Calculations on the (0001) surface of Fe3GeTe2 (P63/mmc) (ending in Te over Fe) with r2SCAN+rVV10 yield a m_loc of the uppermost Fe sites of 2.78 Bohr magnetons.

With r2SCAN, we obtain for the V₃B₄(0 1 1) surface (Immm, #71) (terminated by half a layer of V over V and B) a work function of 3.84 eV.